Formula & Space group & Case & Theory & Remark & Result \\
\hline
α-Al2O3 & R-3c & C on O's site next to Hf on Al's site, charge 0, spin 1/2, about C1 symmetry, nucleus: C with 3 Al at 1.91 to 2.01 Å and 1 Hf at 2.05 Å, part of the defect and with the most spin & hybrid DFT (HSE06) & - & isotropic ¹³C hyperfine coupling a 51.1 MHz; axial ¹³C hyperfine coupling b (A∥ = a + 2b) 64.7 MHz; net spin on the atom (in its Voronoi cell) 0.738 electrons; net s spin on the atom (in its PAW sphere) 0.020 electrons; net p spin on the atom (in its PAW sphere) 0.368 electrons \\
non-crystalline AlOF & - & ligand transfer F* + Ga(NMe2)3 → NMe2* + GaF(NMe2)2, which hands NMe2 to a top Al atom (originally bonded to 4 F and 2 O), 1.39 nm² supercell & ωB97M-V//r²SCAN+rVV10 & r2SCAN+rVV10 missed its lab check on barriers; a higher saddle may lie on the way; a lower path may exist; one site of one small amorphous model; the barrier may be largely the molecule's release from another site; the starting site has a lower form & activation barrier (from the adsorbed state) 3.40 eV; transition-state energy (relative to the separated reactants) -0.13 eV; reverse barrier (from the adsorbed products) 2.02 eV; overall barrier (largest rise from any state to a later one, desorption included) 3.49 eV \\
amorphous In-Ga-Zn oxide (In:Ga:Zn = 2:1:2) & - & In atom (with a share of the trapped electrons; neighbours O at 2.15, 2.19, 2.20 and 2.57 Å; nearest metal In at 2.93 Å; 1.46 Å from the defect) at an O vacancy (charge 0; the missing O was bonded to 2 In and 1 Ga; nearest metals In at 1.5 Å, In at 2.0 Å, Ga at 2.1 Å, Ga at 3.2 Å and Zn at 3.4 Å) & LAK ΔSCF on r²SCAN geometries & not checked against measurements; a learned potential made the glass & core-level In 3d binding-energy shift (relative to its element's mean in the defect-free film) -0.27 eV \\
a single Co adatom on Cu(111) with Pt in a quarter of its top layer & - & - & r²SCAN+rVV10 & the added element's arrangement is assumed & distance to the nearest Cu atom (at the easiest hop's saddle) 2.34 Å; height above the clean surface's outermost atom (at the easiest hop's saddle) 1.77 Å; Bader charge (at the easiest hop's saddle) 0.31 e; magnitude of its Hirshfeld spin moment (at the easiest hop's saddle) 2.11 μB \\
amorphous multicomponent oxide with In, Ga and Zn cations in a mole ratio of 2:3:1 & - & Zn atom (bonded to 5 O; 2.75 Å from the defect) at interstitial H (charge +1; as a hydroxyl; nearest metals Ga at 2.6 Å, Ga at 2.6 Å, In at 2.7 Å, Zn at 2.8 Å and Ga at 2.8 Å) & DFT (r2SCAN) & not checked against measurements; a learned potential made the glass; includes a lasting rearrangement of the glass; without the cell's charged background, about 0.2 eV higher per unit of positive charge; with the core hole its sign may differ & initial-state Zn 1s binding-energy shift (relative to its element's mean in the defect-free film) 0.12 eV; initial-state Zn 1s binding-energy shift (relative to the same atom without the defect) 0.30 eV \\
amorphous In-Zn oxide (In:Zn = 1:1) & - & metal with a share of the trapped electrons at an O vacancy holding one H (charge -1; with two electrons trapped on metals) & r²SCAN ΔSCF & not checked against measurements; a learned potential made the glass; most sites may ionize in a larger cell; most sites are probably less stable than at charge +1 & scatter (1σ) of the core-level Zn 2p binding-energy shift (over 7 sites where that is Zn) 0.33 eV \\
gaseous WOCl3(py) & - & name: trichlorooxo(pyridine)tungsten & ωB97M-V//ωB97X-D3(BJ) & not checked against measurements & adiabatic electron affinity 1.86 eV \\
bare Co(0001) & - & ordered monolayer of the alcohol C10H5F17O (R-OH → RO* + ½ H2, R = 1H,1H,2H,2H-perfluorodecyl), 3.81 molecules per nm², 2 per cell & BEEF-vdW on rev-vdW-DF2 geometries & not checked against measurements; uncertain by about 0.2 μB & change in the ferromagnetic slab's spin moment on coating 0.0 μB per molecule \\
fluorinated hexagonal (wurtzite) ZnO(10$\bar{1}$0) with a surface F density of 11.9 nm⁻² & - & surface Zn atom (bonded to 2 F and O, and to 2 F of the adsorbate; 2.6 Å below the adsorbate-free surface's top heavy atom) beside reacted MoF6 (split into F5MoO (with O from the slab, on Zn) and F (on Zn)), 0.75 nm⁻² coverage & r²SCAN ΔSCF on r²SCAN+rVV10 geometries & its lab check passed, but had no case like this; the surface is metastable, as it has a lower form; other products may be lower & core-level Zn 2p3/2 binding-energy shift (relative to the substrate's own line) 0.99 eV; initial-state part of the Zn 2p3/2 shift (relative to the substrate's own line) 0.25 eV; final-state (screening) part of the Zn 2p3/2 shift (relative to the substrate's own line) 0.74 eV \\
pristine Ru(0001) & - & C atom (bonded to 3 H and C; one of 3 alike) of intact adsorbed tBuOH, 0.99 nm⁻² coverage & r²SCAN ΔSCF on r²SCAN+rVV10 geometries & its lab check passed, but had no case like this & core-level C 1s binding energy (from the Fermi level, calibrated to one measured line) 284.61 eV \\
a-GaZnO (Ga:Zn = 2:1) & - & Ga atom (bonded to 4 O; 3.83 Å from the defect) at interstitial H (charge -1; as H on metal; nearest metals Ga at 1.5 Å, Ga at 2.5 Å, Ga at 2.8 Å, Ga at 3.0 Å and Ga at 3.1 Å) & HSE06 on r²SCAN geometries & such values missed their lab check; a learned potential made the glass; usually not the lowest form at this charge & quadrupole coupling C_Q of ⁷¹Ga 16.1 MHz \\
monoclinic ZrO$_{2}$ & P2$_{1}$/c, #14 & selenium-on-oxygen substitution, O site with Zr coordination number 3 and average bond distance 2.09 Å, supercell moment 0 μB for charge +8, 1 μB for charge +7 & DD-r²SCAN & it has rearranged away from the named sites; one charge is never the lowest (negative U); an unsure charge correction; such values missed their lab check & vertical emission energy if radiative (electron capture at charge +8) 2.34 eV \\
Rh(hfac)(CO)$_{2}$ + HCl → RhH(hfac)Cl(CO)$_{2}$ (gas phase, oxidative addition) & - & hfac: hexafluoroacetylacetonate & PW6B95-D3(BJ)//ωB97X-D3(BJ) & the same calculation in ωB97M-V missed its lab check on activation energies & activation enthalpy at 298 K (from separated reactants, singlet path) 95.7 kJ/mol \\
molybdenum vacancy near the interface of amorphous HfO$_{2}$ on monolayer MoS$_{2}$ & - & depth 3.0 Å in the MoS$_{2}$ monolayer from interface 1, 6 S neighbours & HSE06+D3(BJ) & one site in one model; a metastable level; includes a wider rearrangement of the stack; the carrier is trapped on other atoms nearby; not converged with the cell's size; this method missed its lab check & transition level above valence band of monolayer MoS2 (0/-1) 1.60 eV; transition level below conduction band of monolayer MoS2 (0/-1) 0.52 eV; transition level above valence band of amorphous HfO2 (0/-1) 2.42 eV; transition level below conduction band of amorphous HfO2 (0/-1) 3.14 eV \\
bare (001) surface of monoclinic HfO$_{2}$ & - & surface Hf atom (bonded to 4 O, and to Cl of the adsorbate; 0.8 Å below the adsorbate-free surface's top heavy atom) beside intact adsorbed AlMe2Cl, 0.95 nm⁻² coverage & PBEsol ΔSCF on r²SCAN+rVV10 geometries & its lab check passed, but had no case like this; the surface is metastable, as it has a lower form; a bond of the surface opens; less sure for a transition metal in a compound & core-level Hf 4f7/2 binding-energy shift (relative to the substrate's own line) 0.03 eV \\
a-InZnO (In:Zn = 2:1) & - & O atom (bonded to 2 In and 2 Zn; 3.16 Å from the defect) at an O vacancy holding one H (charge +1; as H on metal; the missing O was bonded to 3 In and 1 Zn; nearest metals Zn at 2.0 Å, In at 2.1 Å, In at 2.2 Å, In at 2.8 Å and In at 3.5 Å) & DFT (r2SCAN) & not checked against measurements; a learned potential made the glass; without the cell's charged background, about 0.2 eV higher per unit of positive charge; with the core hole its sign may differ & initial-state O 1s binding-energy shift (relative to its element's mean in the defect-free film) -0.16 eV; initial-state O 1s binding-energy shift (relative to the same atom without the defect) 0.11 eV \\
single Cd atom on freestanding 1T-SnS$_{2}$ monolayer with two S vacancies at nearest sites on opposite faces & - & - & r²SCAN+rVV10 & not checked against measurements & barrier to pass through the sheet from where it lands 0.75 eV \\
the gas-phase protolysis MoOCl4 + CH3SH → MoO(CH3S)Cl3 + HCl & - & - & transition-state theory with Eckart tunneling on r²SCAN-D4//ωB97X-D3(BJ) & the same calculation in ωB97M-V missed its lab check on rates & log10 of the rate constant in cm³ molecule⁻¹ s⁻¹ (100 °C, high-pressure limit) -15.2; log10 of the rate constant in cm³ molecule⁻¹ s⁻¹ (200 °C, high-pressure limit) -15.0; log10 of the rate constant in cm³ molecule⁻¹ s⁻¹ (300 °C, high-pressure limit) -14.9; log10 of the rate constant in cm³ molecule⁻¹ s⁻¹ (400 °C, high-pressure limit) -14.7 \\
otherwise clean GaP(110) & - & reaction Cl* + H* → HCl(g) (recombinative desorption) at two top atoms that face each other across a trough (Ga-Cl and P-H), 1.25 nm² cell & r²SCAN+rVV10 & - & change in the cell's outward dipole (after the step, with any gaseous product gone, from the surface before the step) 0.19 e Å \\
wurtzite GaN & - & tantalum-on-gallium substitution, charge +1, spin 1/2, about Cs symmetry, nucleus: N with 3 Ga at 1.97 to 1.98 Å and 1 Ta at 2.02 Å, 2.02 Å from the atom with the most spin & r²SCAN on HSE06 geometries & in a test radical the isotropic part was over 25% off the all-electron value & isotropic ¹⁴N hyperfine coupling a -0.79 MHz; axial ¹⁴N hyperfine coupling b (A∥ = a + 2b) 1.41 MHz \\
bixbyite In2O3 & Ia-3 & Hf on In's site next to a vacancy of In, charge -1, spin 1/2, on the In site with 6 O at a mean 2.18 Å and the In site with 6 O at a mean 2.19 Å, about C1 symmetry, nucleus: Hf with 6 O at 1.97 to 2.24 Å, part of the defect, 5.39 Å from the atom with the most spin & PBEsol on HSE06 geometries & this charge is never the stable one & net spin on the atom (in its Voronoi cell) 0.000 electrons \\
CoSi & P2$_{1}$3, #198 & He bound to the Si vacancy, helium with 7 Co and 6 Si in its coordination shell & DFT (r2SCAN) & - & vibrational energy ħω of He in the fixed host (lowest of three modes) 66 meV; vibrational energy ħω of He in the fixed host (middle of three modes) 66 meV; vibrational energy ħω of He in the fixed host (highest of three modes) 76 meV \\
amorphous multicomponent oxide with In, Ga and Zn cations in a mole ratio of 3:1:1 & - & O atom (bonded to 3 In; 3.46 Å from the defect) at an O vacancy (charge +2; the missing O was bonded to 3 In and 1 Zn; nearest metals In at 2.5 Å, In at 2.6 Å, Zn at 2.7 Å, In at 2.9 Å and In at 3.4 Å) & DFT (r2SCAN) & not checked against measurements; a learned potential made the glass; without the cell's charged background, about 0.2 eV higher per unit of positive charge; with the core hole its sign may differ & initial-state O 1s binding-energy shift (relative to its element's mean in the defect-free film) -0.51 eV; initial-state O 1s binding-energy shift (relative to the same atom without the defect) 0.07 eV \\
reaction TiCp2* + H* → Ti(Cp)* + CpH* on Si-terminated TiSi(210) (axes b < c < a) & - & - & harmonic transition-state theory on r²SCAN+rVV10//rev-vdW-DF2 & the same calculation in rev-vdW-DF2 missed its lab check on barriers; the path may rise further; only an estimate, as no saddle converged & log10 of the backward rate constant in s⁻¹ (300 °C, per site at unit coverages) 1.8 \\
(110) ZnF$_{2}$ surface & - & reaction Zn(PEt3)* + 2 F* → Zn vacancy + ZnF2(PEt3)(g) at a top Zn atom (originally bonded to 5 F), 1.65 nm² supercell & HSE06-D3(BJ)//r²SCAN+rVV10 & not checked against measurements & desorption energy of the etch product 4.45 eV \\
clean Ge(100)-p(2×2) surface with asymmetric dimers & - & surface Ge atom (bonded to 3 Ge, and to O of the adsorbate; 0.6 Å below the adsorbate-free surface's top heavy atom) beside intact adsorbed Si(OEt)4, 0.78 nm⁻² coverage & r²SCAN+rVV10 & - & shortest bond length Ge-Ge 2.47 Å; longest bond length Ge-Ge 2.57 Å; bond length Ge-O (to the adsorbate) 2.11 Å \\
nitrogen interstitial near the heterointerface of an amorphous HfO$_{2}$ film on amorphous InGaZn$_{4}$O$_{7}$ & - & 0.6 Å into the amorphous HfO2 from interface 2, bonded to 3 O at charge +5, bonded to 1 Hf + 1 In + 1 O + 1 Zn at charge -1 & HISS & one site in one model; includes a wider rearrangement of the stack; its depth differs with its charge; the same calculation in HSE06 missed its lab check & effective correlation energy U (charge +1) -0.16 eV \\
a-GaZnO (Ga:Zn = 5:1) & - & Ga atom (bonded to 4 O; 2.85 Å from the defect) at interstitial H (charge -1; as H on metal; nearest metals Zn at 1.6 Å, Ga at 1.8 Å, Ga at 2.7 Å, Ga at 2.8 Å and Ga at 2.8 Å) & DFT (r2SCAN) & not checked against measurements; a learned potential made the glass; usually not the lowest form at this charge; without the cell's charged background, about 0.2 eV higher per unit of positive charge; with the core hole its sign may differ & initial-state Ga 1s binding-energy shift (relative to its element's mean in the defect-free film) -0.02 eV; initial-state Ga 1s binding-energy shift (relative to the same atom without the defect) -0.07 eV \\
a-InGaO (In:Ga = 2:1) & - & O atom (bonded to 4 In; to 4 In and 1 Ga without the defect; 3.59 Å from the defect) at interstitial H (charge +1; as a hydroxyl; nearest metals In at 2.5 Å, In at 2.5 Å, In at 2.6 Å, In at 2.9 Å and Ga at 3.0 Å) & DFT (r2SCAN) & not checked against measurements; a learned potential made the glass; without the cell's charged background, about 0.2 eV higher per unit of positive charge; with the core hole its sign may differ & initial-state O 1s binding-energy shift (relative to its element's mean in the defect-free film) -0.41 eV; initial-state O 1s binding-energy shift (relative to the same atom without the defect) 0.02 eV \\
gas-phase silylation transition structure for Ta(N(CH$_{3}$)$_{2}$)5 + Si$_{2}$H$_{6}$ → Ta(N(CH$_{3}$)$_{2}$)4(SiH$_{3}$) + SiH$_{3}$N(CH$_{3}$)$_{2}$ & - & on the singlet potential energy surface & ωB97X-D3(BJ) & - & magnitude of the imaginary frequency 128 cm-1; Ta-Si distance (additional bond between the two reactants) 3.22 Å; Ta-Si Mayer bond order (additional bond between the two reactants) 0.14; total Hirshfeld charge on the first reactant's atoms 0.27 e \\
SiH$_{3}$Cl* → SiH$_{2}$Cl* + H* reaction on CO-precovered (6.2 CO/nm²) RuSi(110) of CsCl type with Ru/Si termination & - & supercell area of 0.97 nm² & rev-vdW-DF2 & not checked against measurements; it may split as it lands & reaction energy (each species adsorbed separately) -0.30 eV \\
monoclinic Ga$_{2}$O$_{3}$ & - & vacancy-sulfur pair (V$_\text{Ga}$–S$_\text{O}$), Ga site with 4 O neighbours at a mean 1.84 Å and O site with 3 Ga neighbours at a mean 1.91 Å, magnetic moment 0 μ_B at q = -1 and 1 μ_B at q = -2, metastable configuration at q = -1 & DD-r²SCAN & the same atoms are lower as another defect; a lower electronic state was found; one charge is never the lowest (negative U); such values missed their lab check & relaxation energy (charge -1, from the geometry of charge -2) 2.41 eV \\